Computed values

r²SCAN+D4 gives SSeZr (P3m1) a bulk modulus of 32 GPa. HSE06+D3 predicts that Ga3LuN20O56 (I-4) has a net magnetic moment of 0.00 μB per atom. QSGW predicts that Cd2HgTe3 (Cc) has a calculated band gap of 1.36 eV. the study of adsorption in HSE06+D4 (starting from r²SCAN's structures) predicts that the NbO6PmTi (2-1-12) surface (P312) (slab: large) has an adsorption energy of CO by HSE06+D4 of -0.60 eV.